Crystal; Space group; Case; Method; Theoretical band gap [eV]; measured
monoclinic Sr3Al2As4; C2/c; biaxially strained by +0.75% in the (100) plane; HSE06; 1.84; -
As4Se3Te3; Cm; -; rVV10; 0.17; As2Se1.5Te1.5 (alloy, amorphous): optical gap = 0.94 eV (optical absorption edge)
monoclinic ScIn2AlO6; C2/m; -; SG4; 1.57; -
triclinic NiTeSe4; P-1; keeping the PtTeSe4 lattice; rVV10; 0.00; -
tetragonal InBN2; P-4m2; [001] axis strained by +3%, remaining dimensions unchanged; HSE06; 1.69; -
L12 CrPt3; -; biaxially strained by +2.25% in the (110) plane; HSE06; 0.00; -
rhombohedral MgPb2Ge2S5; R3m; keeping the MgPb2Sn2S5 lattice; HSE06; 1.53; -
orthorhombic NbPd2; Immm; 2 GPa; HSE06; 0.00; -
tetragonal Sn3GeO8; P-4m2; -; AM05; 1.11; -
orthorhombic Sc2InGaN4; Cmmm; -; TASK; 1.44; -
tetragonal GeSi3; P-4m2; +2.4% [100] uniaxial strain; GFN1-xTB (tight binding); 0.26; -
tetragonal Pt2RhAuZn2; I4/mmm; -; PBEsol; 0.00; -
AuAsO4; I-4; -; mBJ; 3.08; -
K2NaCaF6; Fm-3m; at 6 GPa; vdW-DF2; 0.00; -
rhombohedral GaAl2B2N5; R3m; biaxially strained by -0.75% in the (0001) plane; HSE06; 3.67; -
tetragonal Ca2Mg3La; P4/mmm; -; HSE06; 0.00; -